{"compound": "MgTiAu4", "space_group": "P4/mmm", "system": "(110) surface, 9.6 Å film", "method": "DFT (r2SCAN)", "mean nearest-neighbour (NN) spacing [Å]": 2.760, "extent of the slab's atomic coordinates along the surface normal [Å]": 7.479, "shortest interatomic distance [Å]": 2.706}
{"compound": "FeGa₂Y₈", "space_group": "No. 12", "method": "DFT-LDA", "theoretical band gap [eV]": 0.00}
{"compound": "rutile chromium(IV) oxide (100) surface", "space_group": "No. 136", "system": "4.4 Å film", "method": "rev-vdW-DF2+U", "magnetic moment per atom [μB/atom]": 0.67}
{"compound": "4H-tin(IV) sulfide", "system": "Lu_Sn defect, 1 in 8", "method": "SCAN+rVV10", "remark": "doubtful: it includes the strain energy of another functional's geometry", "energy of substitution [eV]": -2.67}